First-principles data

compound, space group, case, functional, result, expt.
hexagonal Mo2Tc2C3, P6_3/mmc, (20-21) surface, PBEsol, work function 4.94 eV, -
tetragonal CaHg2Te, P4/mmm, -, r2SCAN+rVV10, volume 32.1 Å³/atom, -
trigonal NaAgSc2O4, P-3m1, -, r2SCAN+rVV10, magnetic moment 0.00 μB/atom, -
tetragonal Bi2O2Se, I4/mmm, -, r2SCAN+rVV10, surface energy of the lowest termination of (001) 0.69 J/m², -
rhombohedral Y2SnTe, R-3m, "(10-14) surface, slab: large", RPBE, adsorption energy of H by RPBE 0.12 eV; adsorption energy of S by RPBE -1.46 eV; adsorption energy of H less that of S by RPBE 1.58 eV, -
Cu2Si5O11, P2221, -, r2SCAN+U+rVV10, density 2.72 g/cm³; energy above competing phases 63 meV/atom, -
tetragonal ordered SrSn0.5Ge0.5O3, I4/m, -, r²SCAN, formation energy -2.46 eV/atom, -
tetragonal ordered Hg0.5Cd0.25Zn0.25S, I-42m, -, r²SCAN, bulk modulus 64 GPa, -
trigonal BeAlPSe, P3m1, -, r2SCAN+rVV10, magnetic moment 0.00 μB/atom, -
hexagonal ThPdIn, P-62m, -, r²SCAN, volume 23.3 Å³/atom, -
SrLaPSe, P4/mmm, -, r²SCAN, density 4.79 g/cm³; energy above competing phases 62 meV/atom; cohesive energy 4.95 eV/atom, -
hexagonal HfN, P6_3/mmc, -, PBEsol, density 14.00 g/cm³; energy above competing phases 43 meV/atom; states at Fermi level 0.23 per eV per atom, HfN (Fm-3m): density 13.7 g/cm³
FeCoSi2, P21, -, revTPSS, largest atomic moment 0.64 μB; magnetisation 0.28 T; size of the spin polarisation at Fermi level 4 %; lead of parallel spins over the best other order 23 meV per magnetic atom, -
trigonal CdP2O6N2H6, P3, -, r2SCAN+D4, computed band gap 5.01 eV, -
trigonal PbSn2I6, P-31m, -, HSE06, magnetic moment 0.00 μB/atom, -
orthorhombic Ti4Au5C3, Pmmn, -, r²SCAN, formation energy -0.58 eV/atom, -
cubic Ti3VC4, Pm-3m, -, r²SCAN, formation energy -0.83 eV/atom, -
orthorhombic BaSrSn, Pnma, (001) surface, PBEsol, surface energy 0.53 J/m2, -
orthorhombic ordered Ta1.5Nb0.5Si, Cmmm, -, r²SCAN, formation energy -0.62 eV/atom, -
monoclinic Ni18ZnGa11Al6, Pm, -, r²SCAN, magnetic moment 0.00 μB/atom, -
rhombohedral Ca2Pd6Si, R-3m, -, r²SCAN, volume 17.5 Å³/atom, -
monoclinic RbKVSeO5F, P2_1/c, -, HSE06, computed band gap 4.82 eV, -
tetragonal Mg3Ni4MnO8, I4/mmm, -, r2SCAN+U, volume 9.4 Å³/atom, -
monoclinic Mg3Co2Ga7, C2/c, -, r²SCAN, density 5.79 g/cm³; energy above competing phases 0 meV/atom; cohesive energy 3.08 eV/atom; states at Fermi level 0.39 per eV per atom, -